Simulation summary

the aqueous [Co(C$_{2}$H$_{7}$NO)$_{2}$(H$_{2}$O)$_{2}$]²⁺ ion (octahedral, quartet, ligand bound by 2 alcohol OH and 2 amine N, protonated at coordinated alcohol O ×2; ligand, in any protonation state: ethanolamine) was studied in B3LYP-D4/C-PCM with 12 explicit outer waters, where its average distance from cobalt to the coordinated amino nitrogen equals 2.119 Å, its mean bond length from Co to the ligand's alcohol OH equals 2.220 Å, its average Co–OH₂ bond length equals 2.149 Å, its number of H-bonds donated to outer-shell waters equals 7 and its number of H-bonds accepted from outer-shell waters equals 4.